DFT results

formula & system & method & remark & result \\
\hline
a-SiO$_{2}$ with a surface OH coverage of 4.1 per nm² & reaction O-H* + RuCp2 → O-Ru(C5H5)* + CpH (RuCp2 = bis(cyclopentadienyl)ruthenium), 1.45 nm² surface unit cell, gas-phase pressure of 10 Pa & transition-state theory on r2SCAN+rVV10 & this method missed its lab check on sticking probabilities; one patch of a glass that a learned potential made; the adsorbed and transition states count from slightly different forms of the surface; the reference surface relaxed to a lower form; the slab has a lower form & Arrhenius activation energy of the reaction from the adsorbed state (250 °C) 1.55 eV; log10 of the prefactor of the reaction from the adsorbed state in s⁻¹ (250 °C) 11.9; log10 of the rate constant of the reaction from the adsorbed state in s⁻¹ (250 °C) -3.1 \\
clean W(110) surface & reaction MoOCl4 → MoOCl3* + Cl* at a full inhibitor layer of butylphosphonic acid (bound by BuPO3H2 → PC4H10O3* + ½ H2; 5.4 per nm²), less one molecule per cell,, 1.48 nm² surface unit cell, gas-phase pressure of 10 Pa & transition-state theory on r2SCAN+rVV10 & not checked against measurements; each molecule is taken to wait as the bound ion; the adsorbed precursor is ionized, so this holds only at about one per cell; the inhibitors move aside, over an unknown barrier; the reference layer relaxed to a lower form; with estimated vibrations & Arrhenius activation energy of the reaction from the adsorbed state (400 °C) 0.70 eV; log10 of the prefactor of the reaction from the adsorbed state in s⁻¹ (400 °C) 11.8; log10 of the rate constant of the reaction from the adsorbed state in s⁻¹ (400 °C) 6.6; log10 of the forward rate per site in s⁻¹, ignoring the reverse reaction (400 °C) 4.1 \\
bare Ru(0001) & reaction Hf(MeCp)2Me(OMe) → C14H19HfO* + H* (by C-H scission; Hf(MeCp)2Me(OMe) = methoxo(methyl)bis(methylcyclopentadienyl)hafnium) at a full inhibitor layer of butanethiol (bound by BuSH → C4H9S* + ½ H2; 5.7 per nm²), less one molecule per cell,, 1.57 nm² cell, gas at 10 Pa & transition-state theory on r2SCAN+rVV10 & not checked against measurements; an unconfirmed saddle; with estimated vibrations & Arrhenius activation energy of the reaction from the adsorbed state (250 °C) 1.73 eV; log10 of the prefactor of the reaction from the adsorbed state in s⁻¹ (250 °C) 10.5; log10 of the rate constant of the reaction from the adsorbed state in s⁻¹ (250 °C) -6.1; log10 of the reverse rate constant in s⁻¹ (250 °C) 7.8; log10 of the reaction probability per collision (250 °C) -18.5 \\
a-Si$_{3}$N$_{4}$ with an areal density of 4.3 per nm² for NH$_{2}$ and 4.3 per nm² for NH & reaction NH2* + Hhfac → hfac* + NH3 (Hhfac = hexafluoroacetylacetone (enol)), 1.16 nm² surface unit cell, gas-phase pressure of 10 Pa & transition-state theory on r2SCAN+rVV10 & this method missed its lab check on sticking probabilities; a lower path may exist; its edge-sharing tetrahedra may be unusually reactive; one patch of a glass that a learned potential made; the slab has a lower form & Arrhenius activation energy of the reaction from the adsorbed state (250 °C) 0.81 eV; log10 of the prefactor of the reaction from the adsorbed state in s⁻¹ (250 °C) 12.8; log10 of the rate constant of the reaction from the adsorbed state in s⁻¹ (250 °C) 5.0; log10 of the reverse rate constant in s⁻¹ (250 °C) 4.5; log10 of the reaction probability per collision (250 °C) -5.8 \\
a-HfO$_{2}$ with a surface OH coverage of 6.7 per nm² & reaction O-H* + Hf(NMe2)4 → O-Hf(NMe2)3* + HNMe2 (Hf(NMe2)4 = tetrakis(dimethylamido)hafnium) at a full inhibitor layer of pyrrole (bound by pyrrole + OH* → C4H4N* + H2O; 3.3 per nm²), 1.19 nm² surface unit cell, gas-phase pressure of 10 Pa & transition-state theory on rev-vdW-DF2//r2SCAN+rVV10 & not checked against measurements; an unconfirmed saddle; one patch of a glass that a learned potential made; with estimated vibrations & Arrhenius activation energy of the reaction from the adsorbed state (250 °C) 1.07 eV; log10 of the rate constant of the reaction from the adsorbed state in s⁻¹ (250 °C) -2.6; log10 of the reverse rate constant in s⁻¹ (250 °C) 12.2; log10 of the reaction probability per collision (250 °C) -14.7 \\
amorphous Al2O3 with 7.2 OH per nm² & reaction O-H* + GaCl3 → O-GaCl2* + HCl, 1.11 nm² cell, gas at 10 Pa & transition-state theory on rev-vdW-DF2//r2SCAN+rVV10 & this method missed its lab check on sticking probabilities; includes a surface proton's move; one patch of a glass that a learned potential made; other bonds change too; the saddle covers only part of the step; the slab has a lower form; with estimated vibrations & Arrhenius activation energy of the reaction from the adsorbed state (250 °C) 1.21 eV; log10 of the rate constant of the reaction from the adsorbed state in s⁻¹ (250 °C) 0.1 \\